Computed values

Formula & Symmetry & System & Functional & Result \\
\hline
BiAsTe & C2/m & at 1 GPa & rVV10 & volume per atom 32.2 A^3/atom \\
CdAsP & I2$_{1}$2$_{1}$2$_{1}$ & - & GGA-PBEsol & calculated band gap 0.47 eV \\